{"formula": "monoclinic Gd2O3", "sg": "C2/m, #12", "xc": "r²SCAN+SOC", "remark": "doubtful", "largest single-site spin moment (m_max) [μB]": 6.733, "max. abs. orbital moment on a single atom [μB]": 0.005}
{"formula": "Cl6CrRbV", "sg": "P312, #149", "case": "(11-20) surface, film thickness 12.4 Å", "xc": "DFT (PBEsol)", "largest single-site spin moment (m_max) [μB]": 3.123}